Calculated properties

N8Ti3Y5 [I4/mmm, No. 139], ordered, space group C2/m, 58% unlike pairs by SevenNet-0 (machine-learned potential) → Debye temperature from elastic constants 579.4 K
CoRbSe2 [C2/c, No. 15] by SevenNet-0 (machine-learned potential) → Debye temperature from elastic constants 129.2 K
AgMgY2 [P4mm, No. 99] by PET-OMat-S (machine-learned potential) → Debye temperature from elastic constants 229.7 K
Mg2CdHgSe4 [I-42m] by DFT-PBEsol → Debye temperature from elastic constants 187.8 K
CrN2Ta [Cm, No. 8] by MACE-MPA-0 (machine-learned potential) → Debye temperature from elastic constants 562.9 K
Np [Pnma] by DFT-r2SCAN → Debye temperature from elastic constants 282.9 K; vs expt.: Debye temperature = 163 K (298 K, calorimetric)
CrFeB2 [Cmcm] by PET-OMat-S (machine-learned potential) → Debye temperature from elastic constants 815.3 K
Hf2NbSn [Cmcm] by DFT-PBEsol → Debye temperature from elastic constants 258.9 K
CoCuPdY4 [P2/m, No. 10] by DFT-PBEsol → Debye temperature from elastic constants 246.1 K
Ga2Li2S3Te [C2, No. 5] by DFT-r2SCAN → Debye temperature from elastic constants 288.6 K
IrLiS2 [P-3m1, No. 164] by DFT-PBEsol → Debye temperature from elastic constants 337.8 K
Bi2Cu3K2Rb [R-3m, No. 166] by DFT-r2SCAN → Debye temperature from elastic constants 151.8 K
Al4As3GaN2 [I-4m2, No. 119] by DFT-PBEsol → Debye temperature from elastic constants 450.4 K
ZrSi2-type hafnium digermanide by DFT-PBEsol → Debye temperature from elastic constants 341.3 K
CsIn4I5 [R-3m] by DFT-r2SCAN → Debye temperature from elastic constants 103.0 K
As2Ca2CsK [P4mm, No. 99] by LDA+SOC → Debye temperature from elastic constants 171.7 K